Computed values

formula & symmetry & method & remark & ΔH_mix relative to W2B3 (Imm2) and W2C3 (Imm2) [meV/atom] \\
\hline
orthorhombic W2B2C & Imm2 & RPA@r2SCAN & doubtful: the cell and its end members may not have kept one structure & 239.9 \\